With DFT-LDA, we obtain for trigonal NaAg$_{2}$LaP$_{2}$ (P$\bar{3}$m1) (remark: doubtful: it includes the strain energy of another functional's geometry) an energy of formation of -0.66 eV per atom.
With mBEEF, we obtain for SbBS (R-3m) (remark: doubtful: it includes the strain energy of another functional's geometry) an energy of formation of 0.48 eV per atom.
With rMS-RPBEl, we obtain for rhombohedral Au$_{4}$In$_{2}$Sn (R$\bar{3}$m) (remark: doubtful: it includes the strain energy of another functional's geometry) an energy of formation of -0.12 eV per atom.
With rSCAN, we obtain for trigonal ZrTiVN$_{3}$ (P$\bar{3}$m1) (P$\bar{3}$m1 site ordering, fraction of unlike pairs = 33%) (remark: doubtful: it includes the strain energy of another functional's geometry) an energy of formation of -1.66 eV per atom.
Calculations on monoclinic Ti$_{2}$ZrSnS$_{8}$ (P2/m) with rev-vdW-DF2 yield an energy of formation of -1.23 eV per atom.
With MS2, we obtain for monoclinic InSbTe$_{2}$ (C2/m) (remark: doubtful: it includes the strain energy of another functional's geometry) an energy of formation of -0.09 eV per atom.
With AM05, we obtain for hexagonal Hf$_{4}$MgN$_{2}$Te (P$\bar{6}$m2) (remark: doubtful: it includes the strain energy of another functional's geometry) an energy of formation of -1.08 eV per atom.
With hybrid DFT (HSE06), we obtain for orthorhombic Zn$_{5}$CdSnO$_{8}$ (Immm) an energy of formation of -1.38 eV per atom.
With hybrid DFT (HSE06), we obtain for HfNiC2 (P4/nmm) an energy of formation of -0.28 eV per atom.
Calculations on cubic TaCo$_{2}$Al (Fm$\bar{3}$m) with RPA@PBEsol (remark: doubtful: it includes the strain energy of another functional's geometry) yield an energy of formation of -0.41 eV per atom.
Calculations on Ti6TlInN2 (P4/mmm) with DFT (r2SCAN) yield an energy of formation of -0.93 eV per atom.
Calculations on triclinic Cs$_{2}$H$_{2}$SSe (P$\bar{1}$) (P$\bar{1}$ site ordering, fraction of unlike pairs = 100%) with DFT (r2SCAN) yield an energy of formation of -0.89 eV per atom.